optB88-vdW run on TiRh5 (Cmmm, #65), at a pressure of 15 GPa finished: average volume per atom = 13.6 Å³/atom